amorphous TiO2 with 4.1 OH/nm², reaction O-H* + MoOF4 → O-MoOF3* + HF, at a gas pressure of 10 Pa, in a 1.46 nm² simulation cell / transition-state theory on r2SCAN+rVV10 (remark: this method missed its lab check on sticking probabilities; one patch of a glass that a learned potential made) / log10(net TOF / s⁻¹) at 150 °C, without competing reactions: 4.1 / log10(net TOF / s⁻¹) at 250 °C, without competing reactions: 4.2 / log10(net TOF / s⁻¹) at 350 °C, without competing reactions: 4.1 / log10(net TOF / s⁻¹) at 450 °C, without competing reactions: 3.9